First-principles data

formula	symmetry	case	functional	remark	result
NiAsSe	Pmn21	-	r2SCAN meta-GGA	-	density of states N(E) averaged over approximately E_F ± 0.4 eV 0.495 states/eV per atom; maximum phonon frequency at Γ (simulation cell) 256.9 cm⁻¹
Ni3In	Pm-3m	+2% uniaxial strain along [110], other dimensions held	MACE-MPA-0 (machine-learned potential)	-	lowest q = 0 optical phonon frequency ν_opt (minus sign if imaginary) 105.8 cm⁻¹
CaF2-type cobalt disilicide	-	(111)-plane biaxial strain: +2%, cell clamped out of plane	r2SCAN meta-GGA	-	mean distance to the closest neighbouring atom 2.319 Å; distance from cobalt to the closest atom in its first coordination shell 2.319 Å; longest Co–X distance (X = first-shell neighbor) 2.337 Å
NaFePb2O6	R3	-	r2SCAN meta-GGA	-	mass per unit volume 7.538 g/cm³; mean distance to the closest neighbouring atom 1.988 Å; a-axis length 5.454 Å; lattice constant c 15.12 Å; average distance from the Na site to its 3 nearest neighbors 2.256 Å
CaLaAgTe3	P21/m	-	PET-OMat-S (machine-learned potential)	-	volume 32.0 A^3/atom
SrPbTi2O6	Pmm2	-	MACE-MPA-0 (machine-learned potential)	-	bulk modulus K 80 GPa
SnWS3Se	P3m1	-	DFT-LDA	-	enthalpy of formation -0.43 eV/atom
blue gold (AuIn2)	-	-	DFT-LDA	-	density of states N(E) averaged over approximately E_F ± 0.4 eV 0.337 states/eV per atom
In2AlGaP3As	Cm	-	DFT (PBEsol)	-	maximum phonon frequency at Γ (simulation cell) 396.9 cm⁻¹; energy of mixing ΔE_mix (reference states: In2Ga2P3As and In2Al2P3As, both in space group Cmm2) 1.031 meV/atom
Ti2NiSi2	P4/mbm	-	r²SCAN+rVV10	-	density of states N(E) averaged over approximately E_F ± 0.2 eV 0.525 states/eV per atom
Ta3Te	Pm-3n	-	r²SCAN-L	-	enthalpy of formation 0.12 eV/atom
LaBiAl2O6	R3	-	DFT (PBEsol)	-	volume 10.8 A^3/atom
BaCa2Zn3O3S3	R3	-	DFT (PBEsol)	-	theoretical VBM–CBM gap 2.59 eV
CaCu4Tl	F-43m	-	MACE-MPA-0 (machine-learned potential)	-	isotropic aggregate V_P 3.668 km s⁻¹; transverse sound velocity v_t of the polycrystalline aggregate 1.937 km s⁻¹; θ_D from elastic constants 253.8 K
RuAl2	I4/mmm	+0.75% strain applied along the [001] axis	PET-OMAD-S (machine-learned potential)	without LO-TO splitting	ω_max(Γ) 423 cm⁻¹
ZrNi6P4	P-6m2	-	DFT (PBEsol)	-	lowest q = 0 optical phonon frequency ν_opt (minus sign if imaginary) 85.48 cm⁻¹; phonon-limited basal-plane resistivity at 300 K 76.73 micro-ohm cm; c-axis ρ_e-ph at 300 K 40.92 micro-ohm cm; electron-phonon mass enhancement parameter λ 0.445; 300 K electron mean free path 3.146 nm
Rb2PdOSe	Imm2	shear strain of +3.6% between the [010] and [001] directions	rev-vdW-DF2	-	theoretical E_g (direct) 1.297 eV
YZrC2	P4/mmm	-	DFT (PBEsol)	-	C13 89.64 GPa; C33 363.4 GPa; C44 105.2 GPa; polarization-averaged intraband plasma energy 5.747 eV; ω_p (basal plane) 5.802 eV; c-axis Drude plasma frequency 5.637 eV
YMoO3	Pnma	-	HSE06 hybrid DFT	not the ground state	volume 12.2 A^3/atom
Zn4SnSe5	I4/mmm	keeping the Cd4SnSe5 lattice	DFT (PBEsol)	without LO-TO splitting	ω_max(Γ) 166 cm⁻¹
MnFe2Co	R-3m	-	BEEF-vdW	-	density of states N(E) averaged over approximately E_F ± 0.2 eV 1.234 states/eV per atom; ⟨v_F⟩ 2.338 10⁵ m/s; degree of spin polarisation around E_F -3.02 %; largest atomic spin magnetic moment 2.625 μ_B
NaAgC2	P4/mmm	-	r2SCAN meta-GGA	-	volume 18.3 A^3/atom
MgCu	P4/mmm	-	HSE12	-	theoretical VBM–CBM gap 0.00 eV
RbGaGe	P63/mmc	-	SevenNet-0+D3(BJ) (machine-learned potential)	-	bulk modulus K 28 GPa